First-principles data

pristine tungsten (110) substrate, I atom (bonded to 3 W of the surface; one of 4 alike) of reacted SiI4 (split into Si (on W) and 4 × I (on W)), surface coverage 0.88 nm⁻²; PBEsol ΔSCF on r2SCAN+rVV10 geometries (remark: not checked against measurements; other products may be lower); I 3d5/2 binding energy shift relative to I bonded to Si in gas-phase SiI₄ (work function of the adsorbate-free surface added) -1.43 eV
pristine molybdenum (110) substrate, I atom (bonded to Ti, and to 2 Mo of the surface; one of 2 alike) of intact adsorbed TiI4, surface coverage 0.89 nm⁻²; r2SCAN ΔSCF on r2SCAN+rVV10 geometries (remark: not checked against measurements; partly dissociated, with a bond stretched by over 18%; at best metastable, as a reacted form is lower); core-level I 3d5/2 binding-energy shift (relative to I bonded to Ti in gaseous titanium tetraiodide, after adding the adsorbate-free surface's work function) -1.30 eV; initial-state part of the I 3d5/2 shift (relative to I bonded to Ti in gaseous titanium tetraiodide, after adding the adsorbate-free surface's work function) 0.84 eV; final-state (screening) part of the I 3d5/2 shift (relative to I bonded to Ti in gaseous titanium tetraiodide, after adding the adsorbate-free surface's work function) -2.14 eV